Simulation summary

Ta2WNb3C3N3 (P31m) was studied in WC, where its density of states within about 0.4 eV of the Fermi energy equals 0.364 states/eV per atom.